DFT results

When loss of one I atom from adsorbed SiF2I to the surface, forming SiF2* and I*, on Si-terminated Mo3Si(110) is calculated with r²SCAN+rVV10//rev-vdW-DF2 (remark: the same calculation in rev-vdW-DF2 missed its lab check), the reaction barrier measured from the adsorbed reactant is 0.29 eV.
We ran r²SCAN+rVV10//rev-vdW-DF2 on the reaction SiBr* → Br* + Si* on Mo(110) precovered with 14.3 Si per nm² (1.12 nm² cell) (remark: the same calculation in rev-vdW-DF2 missed its lab check on clean surfaces' barriers; the surface itself rearranges; a lower path, on which other bonds change too, may exist) and found that its reaction barrier measured from the adsorbed reactant is 0.90 eV.
When the reaction Rh(acac)(CO)2* → Rh(CO)2* + acac* on Rh(111) precovered with 10.2 H per nm² (1.57 nm² cell, acac: acetylacetonate) is calculated with RPBE//rev-vdW-DF2 (remark: the barrier may be too high, as the path starts above the reactants' lowest state), the reaction barrier measured from the adsorbed reactant is 1.53 eV, the transition-state energy relative to the gas-phase reactant is 1.13 eV and the E_TS(covered) − E_TS(clean), both relative to the gas phase is 0.90 eV.
When the elementary step CH2OH* + * → CHOH* + H* on Ru(0001) is calculated with optB88-vdW//rev-vdW-DF2 (remark: the same calculation in rev-vdW-DF2 missed its lab check), the reaction barrier measured from the adsorbed reactant is 0.31 eV.
When the reaction Ti(N(CH3)2)Cl* → TiCl* + N(CH3)2* on Si-terminated C49-TiSi2(021) (axes a < c < b) is calculated with rev-vdW-DF2 (remark: this method missed its lab check), the reaction barrier measured from the adsorbed reactant is 0.29 eV.
We ran rev-vdW-DF2 on O3* dissociation to O2* + O* on O/Ir(111) with an initial coverage of 9.7 O atoms/nm² (1.03 nm² surface supercell) (remark: this method missed its lab check on clean surfaces' barriers; the layer rearranges into a higher form than its reference, and a lower one may exist; it may split as it lands; the search may have missed a lower arrangement of the layer; the barrier may be too low, as DFT didn't follow the whole path) and found that its reaction barrier measured from the adsorbed reactant is 0.02 eV.
When the reaction Ti(CH3)CpCl2* → TiCpCl2* + CH3* on Al-terminated Al3Ti(110) is calculated with optB88-vdW//rev-vdW-DF2 (remark: the same calculation in rev-vdW-DF2 missed its lab check; the barrier may be far too high, as the path may not begin at the reactant's lowest pose; only an estimate, as no saddle converged), the reaction barrier measured from the adsorbed reactant is 0.39 eV.
When the reaction Ni(tmeda)(C2H5)Cl* → Ni(tmeda)Cl* + C2H5* on Al/Ni-terminated NiAl(110) (tmeda: tetramethylethylenediamine) is calculated with optB88-vdW//rev-vdW-DF2 (remark: the same calculation in rev-vdW-DF2 missed its lab check), the reaction barrier measured from the adsorbed reactant is 1.01 eV.
When bond cleavage in Mo(NH)I* yielding MoNI* and H* on the Mo/N-terminated (001) facet of β-phase Mo2N is calculated with rev-vdW-DF2 (remark: this method missed its lab check; the program warned about an electronic state), the reaction barrier measured from the adsorbed reactant is 1.05 eV.
We ran rev-vdW-DF2 on CH2NH(a) → CH2N(a) + H(a) on CoSi(100)-Co/Si (remark: this method missed its lab check) and found that its reaction barrier measured from the adsorbed reactant is 1.41 eV and its transition-state energy relative to the gas-phase reactant is -0.57 eV.
We ran RPBE//rev-vdW-DF2 on TiI2* → TiI* + I* on Si-terminated TiSi(210) (b < c < a) and found that its reaction barrier measured from the adsorbed reactant is 1.25 eV.
When CH3C(CH)OH(a) → CH3C(CH)O(a) + H(a) on NiSi(111)-Ni/Si is calculated with optB88-vdW//rev-vdW-DF2 (remark: the same calculation in rev-vdW-DF2 missed its lab check), the reaction barrier measured from the adsorbed reactant is 0.69 eV.
When the reaction AlCl2F* → AlClF* + Cl* on Al/Rh-terminated RhAl(110) is calculated with r²SCAN+rVV10//rev-vdW-DF2 (remark: the same calculation in rev-vdW-DF2 missed its lab check; the saddle has no imaginary mode on a rigid slab), the reaction barrier measured from the adsorbed reactant is 0.10 eV and the transition-state energy relative to the gas-phase reactant is -2.20 eV.
When loss of one N atom from adsorbed CHC(CH)N to the surface, forming CHCCH* and N*, on Si-terminated CoSi2(111) is calculated with r²SCAN+rVV10//rev-vdW-DF2 (remark: the same calculation in rev-vdW-DF2 missed its lab check; the surface itself rearranges; a much lower path may exist), the reaction barrier measured from the adsorbed reactant is 1.79 eV.
When H loss from CH3CH* to give CH2CH* and H* on the N-terminated (10-11) facet of epsilon-TaN is calculated with r²SCAN+rVV10//rev-vdW-DF2 (remark: the same calculation in rev-vdW-DF2 missed its lab check; the barrier may be too low, as DFT didn't follow the whole path), the reaction barrier measured from the adsorbed reactant is 0.56 eV.